Simulation summary

Calculations on FeRuCo3Ni3 intermetallic (P-4m2) with PBE yield a calculated band gap of 0.00 eV. With PW91, we obtain for Ni6SbSe2 (I4mm) (on the lattice of Ni6SbTe2) a calculated band gap of 0.00 eV. With MS2, we obtain for the gallium aluminum antimonide Ga2AlSb3 (Pm) (+1% uniaxial strain along [001]) a calculated band gap of 0.56 eV. Calculations on the calcium magnesium niobium phosphide CaMgNb2P4 (P4/mmm) (on the lattice of CaMgTi2P4) with PBEsol yield a calculated band gap of 0.00 eV. With revTPSS, we obtain for Ta2NbCo9 intermetallic (P-3m1) (at 7.5 GPa) a calculated band gap of 0.00 eV. With RPBE, we obtain for the scandium indium oxide ScInO3 (R32) (-4.5% biaxial strain in the (0001) plane, other dimensions held) a calculated band gap of 3.23 eV. With PBE+D3(BJ), we obtain for the tin molybdenum selenide SnMoSe4 (P-3m1) (at 3 GPa) a calculated band gap of 0.00 eV. Calculations on graphite (carbon) (P6_3/mmc) (-1% biaxial strain in the (0001) plane) with r2SCAN yield a calculated band gap of 0.00 eV. In the lab, unstrained C (graphite, P63/mmc) shows a band gap of 0.0 eV (0 K).